amorphous SiO2 with 4.1 OH/nm², tetrakis(ethylmethylamido)hafnium adsorbed, 1.45 nm² supercell by transition-state theory on ωB97M-V//r²SCAN+rVV10 (remark: not checked against measurements; one patch of a glass that a learned potential made; the slab has a lower form) -> kB T² d ln k_des/dT for molecular desorption at 250 °C 1.29 eV, common logarithm of k_des in s⁻¹ for the molecularly adsorbed species leaving intact at 150 °C 6.5, common logarithm of k_des in s⁻¹ for the molecularly adsorbed species leaving intact at 250 °C 9.5, common logarithm of k_des in s⁻¹ for the molecularly adsorbed species leaving intact at 350 °C 11.5, common logarithm of k_des in s⁻¹ for the molecularly adsorbed species leaving intact at 450 °C 12.9